Relaxed structures from a DFT study of the reaction Ru(cymene)(chd)* + O* → Ru(cyclo[CH2CHCHCHCHCH])(cymene)* + OH* on Ru(10-15) precovered with 5.9 O per nm²

They can include metastable forms and reference structures, such as a clean host or a free molecule. Learned potentials proposed many of the starting structures, and made any amorphous part.

A slab (O10Ru100), relaxed in rev-vdW-DF2 with the first 50 atoms held:
110
Lattice="14.2115 0 0 -6.4626 11.9131 0 0 0 25" pbc="T T F"
Ru 7.378 0.919 6
Ru 6.086 3.301 6
Ru 4.793 5.684 6
Ru 3.501 8.067 6
Ru 2.208 10.449 6
Ru 0.273 0.148 6.134
Ru -1.02 2.53 6.134
Ru -2.312 4.913 6.134
Ru -3.605 7.296 6.134
Ru -4.897 9.678 6.134
Ru 4.793 1.058 6.803
Ru 3.501 3.441 6.803
Ru 2.208 5.824 6.803
Ru 0.916 8.206 6.803
Ru -0.377 10.589 6.803
Ru 11.899 0.287 6.937
Ru 10.607 2.67 6.937
Ru 9.314 5.053 6.937
Ru 8.022 7.435 6.937
Ru 6.729 9.818 6.937
Ru 2.208 1.198 7.607
Ru 0.916 3.581 7.607
Ru -0.377 5.963 7.607
Ru -1.669 8.346 7.607
Ru -2.962 10.729 7.607
Ru 9.314 0.427 7.741
Ru 8.022 2.81 7.741
Ru 6.729 5.192 7.741
Ru 5.437 7.575 7.741
Ru 4.144 9.957 7.741
Ru -0.377 1.338 8.411
Ru -1.669 3.72 8.411
Ru -2.962 6.103 8.411
Ru -4.254 8.485 8.411
Ru -5.547 10.868 8.411
Ru 6.729 0.567 8.544
Ru 5.437 2.949 8.544
Ru 4.144 5.332 8.544
Ru 2.852 7.714 8.544
Ru 1.559 10.097 8.544
Ru 11.25 1.477 9.214
Ru 9.957 3.86 9.214
Ru 8.665 6.242 9.214
Ru 7.372 8.625 9.214
Ru 6.08 11.008 9.214
Ru 4.144 0.706 9.348
Ru 2.852 3.089 9.348
Ru 1.559 5.471 9.348
Ru 0.267 7.854 9.348
Ru -1.026 10.237 9.348
Ru 8.641 1.627 10.005
Ru 7.366 3.998 10.017
Ru 6.091 6.38 10.015
Ru 4.8 8.769 9.998
Ru 3.504 11.162 10.02
Ru 1.582 0.837 10.105
Ru 0.282 3.256 10.127
Ru -1.011 5.605 10.112
Ru -2.336 7.992 10.084
Ru -3.589 10.372 10.146
Ru 6.07 1.745 10.808
Ru 4.787 4.14 10.823
Ru 3.5 6.538 10.79
Ru 2.198 8.903 10.796
Ru 0.898 11.273 10.829
Ru 11.903 3.36 10.936
Ru 10.62 5.752 10.944
Ru 9.273 8.126 10.915
Ru 7.994 10.516 10.936
Ru 13.146 0.967 10.968
Ru 0.897 6.641 11.626
Ru -1.686 11.427 11.592
Ru 10.641 1.109 11.74
Ru 3.442 1.829 11.68
Ru 2.135 4.269 11.715
Ru 6.701 8.258 11.728
Ru -0.365 9.065 11.653
Ru 5.425 10.636 11.691
Ru 9.37 3.559 11.822
Ru 7.994 5.943 11.774
Ru 0.879 1.973 12.294
Ru -1.652 6.826 12.323
Ru -4.328 11.491 12.331
Ru -0.413 4.465 12.366
Ru -3.083 9.161 12.423
Ru 5.382 6.067 12.466
Ru 4.122 8.44 12.464
Ru 2.815 10.734 12.488
Ru 8.044 1.2 12.58
Ru 6.669 3.669 12.59
Ru 8.683 9.329 13.077
O 9.718 2.073 13.2
O 8.26 4.614 13.215
Ru 11.32 4.722 13.239
Ru 2.924 6.215 13.238
Ru 10.029 6.916 13.187
Ru 1.678 8.552 13.24
Ru 7.402 11.691 13.155
Ru 12.618 2.078 13.318
Ru 4.13 3.749 13.293
O -1.407 8.534 13.341
Ru 0.349 10.909 13.32
Ru 5.425 1.51 13.377
O 3.506 1.829 13.706
O 2.283 4.433 13.774
O 7.112 2.274 14.011
O -1.269 3.835 14.063
O 12.49 0.475 14.297
O 10.494 5.811 14.625
O -0.611 11.822 14.553
